First-principles data

pristine Mo(110) against a methylated amorphous SiO2 model of SiOCH bearing 2.8 Si-CH3 and 1.4 OH groups per nm², initial uptake of bis(ethylcyclopentadienyl)ruthenium after the inhibitor acetic acid (100 Pa; a full layer wherever it stays), under 10 Pa of precursor; transition-state theory on r2SCAN+rVV10 (no better than guessing on published processes) (remark: this method missed its lab check on sticking probabilities; first steps on ideal surfaces, not a film's selectivity; one patch of a glass that a learned potential made; the slab may have a lower form; this approach missed its lab check on selectivity); orders of magnitude by which uptake on Mo(110) is faster than on SiOCH at 150 °C: 18.3